Simulation summary

Within r2SCAN, wurtzite Al0.75Sc0.25N with Ga on 8.33% of the cation sites ((0001) film at -3% biaxial strain, one quasi-random Al32Sc12Ga4N48 cell, uniform polarization reversal through the layered hexagonal structure) is found to have a spontaneous polarisation along c, taken as half the switched charge of 134.8 μC/cm². Within r²SCAN+rVV10+SOC, Se_Ge point defect in unsupported puckered 2D GeSe (remark: an unsure charge correction; such values missed their lab check) is found to have an E(−2/−1) - E$_{VBM}$ of 1.13 eV, an E$_{CBM}$ - E(−2/−1) of 0.43 eV and a (-1/-2) charge transition level relative to the vacuum level of -3.84 eV. Within r²SCAN with HSE06 band edges, the point defect P$_\text{i}$ in wurtzite BeO (remark: a lower state may be missing; such peaks were too low in GaN) is found to have a free-to-bound emission peak (radiative electron capture, initial q = +1) of 1.50 eV. O adatom overlayer on Ru(0001) (1.02 nm² cell) was studied in RPBE//rev-vdW-DF2, where its average formation energy per adsorbate at a coverage of 1.0 nm⁻², relative to gas-phase O$_{2}$ equals -2.54 eV, its average formation energy per adsorbate at a coverage of 3.9 nm⁻², relative to gas-phase O$_{2}$ equals -2.52 eV, its average formation energy per adsorbate at a coverage of 5.9 nm⁻², relative to gas-phase O$_{2}$ equals -2.35 eV, its average formation energy per adsorbate at a coverage of 7.9 nm⁻², relative to gas-phase O$_{2}$ equals -2.23 eV, its average formation energy per adsorbate at a coverage of 9.8 nm⁻², relative to gas-phase O$_{2}$ equals -2.11 eV and its average formation energy per adsorbate at a coverage of 11.8 nm⁻², relative to gas-phase O$_{2}$ equals -1.99 eV. polar orthorhombic (Pca21) ZrO2 with Y on 6.25% of the cation sites and compensating vacancies on 1.56% of the O sites ((111) film at -1% biaxial strain, one quasi-random Zr30Y2O63 cell, uniform polarization reversal with the polar and spacer layers swapping roles) was studied in HSE06 on r²SCAN+rVV10 geometries (remark: not checked against measurements), where its energy barrier for polarization reversal equals 32.6 meV per formula unit. Within HSE06 (relaxed in HSE06) + transition-state theory with r²SCAN prefactors, oxygen vacancy (V_O) in amorphous indium gallium zinc oxide with In:Ga:Zn = 3:1:1 (168-atom sample no. 8) (remark: a learned potential made the glass; not checked against measurements) is found to have a base-10 logarithm of the defect diffusivity in cm²/s at 100 °C in the +2 charge state of -23.0, a base-10 logarithm of the defect diffusivity in cm²/s at 200 °C in the +2 charge state of -18.5, a base-10 logarithm of the defect diffusivity in cm²/s at 300 °C in the +2 charge state of -15.7 and a base-10 logarithm of the defect diffusivity in cm²/s at 400 °C in the +2 charge state of -13.7. a freestanding (100)-oriented HfO$_{2}$ thin film 8 cation layers thick, cut from the ferroelectric orthorhombic Pca2_1 phase (polar axis c, with 2 H2O taken up on each face per 25 Å² cell) was studied in r²SCAN+rVV10 (remark: not checked against measurements), where its percent change in the distance between cation planes 1 and 2 with respect to the bulk (counting inward from each surface and averaging the two) equals 0.9 %, its percent change in the distance between cation planes 2 and 3 with respect to the bulk (counting inward from each surface and averaging the two) equals 0.2 %, its percent change in the distance between cation planes 3 and 4 with respect to the bulk (counting inward from each surface and averaging the two) equals 0.1 % and its percent change in the distance between cation planes 4 and 5 with respect to the bulk (counting inward from each surface and averaging the two) equals 0.1 %. The reaction MoO2Cl2 → MoOCl2(H)* + O* (in which the surface's Si-Si bond parts, with what it took from the surface in brackets) on (2×1)-reconstructed Si(100) with each dimer capped by one OH and one H (OH groups all on the same side of the row) (1.18 nm² cell, gas at 10 Pa) was studied in transition-state theory on rev-vdW-DF2//r²SCAN+rVV10 (remark: this method missed its lab check on sticking probabilities; with estimated vibrations), where its log10 k$_{fwd}$ (k$_{fwd}$ in s⁻¹, adsorbed reactant) at 250 °C equals 1.8. substitutional Zn on Ni sites at the Σ3 (112)[1$\bar{1}$0] STGB in CsCl-structured NiAl (4.98 solute atoms per nm²) was studied in PBEsol + Landauer transport (remark: the same calculation in r2SCAN missed its lab check on pure metals' clean boundaries; may not be converged), where its ΔRA relative to the clean boundary equals 0.089 fΩ m², its RA equals 0.369 fΩ m², its mean electron reflection probability equals 28.0 % and its ballistic Landauer conductance per unit area equals 0.7571 ×10¹⁵ S/m². An Al atom (in CH3Al; bonded to C, and to 2 O of the surface) of the adsorbed product of the step O-H* + O-AlMe2* → (O)2AlMe* + CH4 (earlier: AlMe3 monomer binds at O-H and loses Me as CH4) on amorphous SiO2 with 4.1 OH per nm² (coverage 0.69 per nm²) was studied in r²SCAN on r²SCAN+rVV10 geometries (remark: one small patch, and a learned potential made the glass; the surface is metastable, as it has a lower form; the product may have lower forms), where its Bader atomic charge q(Al) in the electronic ground state equals 2.37 e, its Bader atomic charge q(Al) in the core-hole final state, hole charge counted equals 2.64 e and its number of electrons gained by the adsorbate on core-hole formation from Bader analysis, which overestimates the charge transfer equals 0.34. Within r2SCAN, the Ta$_\text{Mo}$–N$_\text{S}$ center in molybdenite (MoS$_{2}$) (space group P6$_{3}$/mmc) (2H polytype, at the measured lattice, charge 0, Cs symmetry, local vibrational mode: the 4th highest of 4, mostly of atoms other than the defect's N, in a phonon gap) (remark: its lab check passed, but had no case like this) is found to have a harmonic frequency of 247 cm-1. An O atom (bonded to 1 In, 1 Ga and 1 Zn; 3.14 Å from the defect) at interstitial H (charge +1; as a hydroxyl; nearest metals Zn at 2.4 Å, Ga at 2.5 Å, Ga at 2.5 Å, In at 2.6 Å and In at 3.0 Å) in amorphous InGaZnO4 of low density (5.53 g/cm³) was studied in HSE06 on r²SCAN geometries (remark: such values missed their lab check; a learned potential made the glass), where its ¹⁷O NMR quadrupolar coupling parameter C_Q equals 6.04 MHz. Within RPBE + transition-state theory with r²SCAN vibrations, orthorhombic TiSi (space group Pnma) (0.2 at.% excess Ti) (remark: the same calculation in r2SCAN missed its lab check on diffusion in compounds; leaves out a mechanism that could be faster; a lower path may exist) is found to have an E$_{a}$ of the net-transport (non-tracer) diffusivity of Ti along a at 300 °C of 2.74 eV, a lg D of Ti parallel to a at 100 °C, mass-transport diffusivity rather than tracer diffusivity, D in cm² s⁻¹ of -40.6, a lg D of Ti parallel to a at 300 °C, mass-transport diffusivity rather than tracer diffusivity, D in cm² s⁻¹ of -27.6 and a lg D of Ti parallel to a at 400 °C, mass-transport diffusivity rather than tracer diffusivity, D in cm² s⁻¹ of -24.0. AlMe2Cl on clean Mo(110) (coverage 0.89 per nm², intact) was studied in rev-vdW-DF2 (remark: the same calculation in r2SCAN+rVV10 missed its lab check; at best metastable, as a reacted form is lower in r2SCAN+rVV10), where its E$_{ads}$ (vs. ½ [AlMe2Cl]2) equals -1.38 eV. a short-circuited Pt(001)/PbTiO$_{3}$(001)/Pt(001) capacitor with a tetragonal P4mm film (17 cation planes thick, ending in PbO, fcc Pt strained to fit the film, abrupt single-domain model, with Ca in place of all the outermost cations at its top interface, at the bottom electrode) was studied in TASK on r²SCAN+rVV10 geometries (remark: the same calculation in r2SCAN+rVV10 missed its lab check; carriers spilled into the film in r2SCAN+rVV10, so barriers and fields reflect a pinned band edge, not the interface; includes any change in the interface's bonding), where its Δφ$_{Bn}$ on switching P from pointing toward the electrode to pointing away from it equals 0.05 eV. gaseous In(NH2)(NMe2)2 was studied in PBE0-D3(BJ), where its dipole moment μ equals 1.04 D, its E(HOMO) equals -5.63 eV, its theoretical E$_{gap}$ (HOMO-LUMO) equals 4.74 eV, its zero-point vibrational energy equals 490.7 kJ/mol, its standard-state entropy at 298 K equals 496 J/(mol K) and its harmonic IR peak position of the most intense band equals 2954 cm-1. Within r2SCAN, (111) cleavage through a layer of substitutional Os on Cu sites in cubic Cu (space group Fm$\bar{3}$m) (4.52 Os per nm² or 1 per 4 primitive cells of the plane, neutral cell, cut between atomic planes 2.06 Å apart) (remark: not checked against measurements) is found to have an energy per unit cross-sectional area to cleave into two relaxed surfaces of 3.50 J/m2. (cyclopentadienyl)tris(dimethylamido)hafnium adsorbed on a full inhibitor layer of trimethoxy(propyl)silane (bound by Si(nPr)(OMe)3 → SiC5H13O2* + CH2O* + ½ H2; 2.0 per nm²) on clean W(110) (1.48 nm² cell, gas at 10 Pa) was studied in transition-state theory on r²SCAN+rVV10 (remark: not checked against measurements; with estimated vibrations), where its base-10 logarithm of the equilibrium fractional coverage of the intact adsorbate at 250 °C, without reactions equals -7.3. Within RPBE ΔSCF on r²SCAN+rVV10 geometries, a Cl atom (bonded to Mo, and to Si of the surface) of intact adsorbed MoO2Cl2 on bare CoSi2(111), ending in a Si-Co-Si trilayer (coverage 0.91 per nm²) (remark: not checked against measurements; partly dissociated, with a bond stretched by over 18%) is found to have a ΔBE(Cl 2p3/2) vs. Cl bonded to Mo in MoO$_{2}$Cl$_{2}$(g) (adsorbate-free surface work function Φ added) of -2.94 eV. An O atom (bonded to 4 In; 3.34 Å from the defect) at interstitial H (charge -1; as H on metal; nearest metals In at 1.7 Å, In at 2.1 Å, In at 3.1 Å, Ga at 3.2 Å and Ga at 3.4 Å) in amorphous InGaZnO_x (In/Ga/Zn molar ratio 4/1/1) was studied in HSE06 on r²SCAN geometries (remark: such values missed their lab check; a learned potential made the glass; usually not the lowest form at this charge), where its ¹⁷O NMR quadrupolar coupling parameter C_Q equals 1.47 MHz. an isolated N⁰–V⁰ atom pair (lowest electronic state found, spin-unrestricted) was studied in scalar-relativistic r²SCAN, where its expectation value of the total spin-squared operator S² at r = 0.1 Å equals 0.00, its expectation value of the total spin-squared operator S² at r = 0.125 Å equals 0.00, its expectation value of the total spin-squared operator S² at r = 0.15 Å equals 0.00, its expectation value of the total spin-squared operator S² at r = 0.2 Å equals 0.00, its expectation value of the total spin-squared operator S² at r = 0.25 Å equals 0.00 and its expectation value of the total spin-squared operator S² at r = 0.3 Å equals 0.00. Within HSE06//r²SCAN+rVV10, the removal of one surface atom as SiCl4(g) on initially adsorbate-free β-Si$_{3}$N$_{4}$(0001) surface in a rearranged configuration, with N atoms replaced at an areal density of 4.0 nm⁻², each by 3 Cl (1.50 nm² cell) (remark: not checked against measurements; a rebuilt layer, which a real surface needn't reach; an upper bound) is found to have an energy cost of removal at the easiest site found, with any ligands abstracted from the surface of 1.98 eV. Within optB88-vdW//rev-vdW-DF2, H transfer from N$_{2}$H$_{4}$* to Me-amd* to form HMe-amd* and NH$_{2}$NH* on Rh(111) (HMe-amd: N,N'-dimethylacetamidine, Me-amd: N,N'-dimethylacetamidinate) (remark: not checked against measurements) is found to have a reaction energy E$_{rxn}$, non-interacting separate adsorbates of -0.28 eV. The reaction C2H5S2* + H* → ethanedithiol at a full inhibitor layer of 1,2-ethanedithiol (bound by ethanedithiol + OH* → C2H5S2* + H2O; 2.7 per nm²) on a-Al$_{2}$O$_{3}$ slab with 7.2 surface OH per nm² (1.11 nm² cell) was studied in transition-state theory on rev-vdW-DF2//r²SCAN+rVV10 (remark: r2SCAN+rVV10 missed its lab check on layers' densities and losses; one patch of a glass that a learned potential made; the loss may only thin the layer; the reference surface relaxed to a lower form; the slab has a lower form), where its log10 of the site-normalized net reaction rate in s⁻¹ at 150 °C, with competing channels neglected equals 6.5, its log10 of the site-normalized net reaction rate in s⁻¹ at 250 °C, with competing channels neglected equals 8.6, its log10 of the site-normalized net reaction rate in s⁻¹ at 350 °C, with competing channels neglected equals 10.0 and its log10 of the site-normalized net reaction rate in s⁻¹ at 450 °C, with competing channels neglected equals 11.0.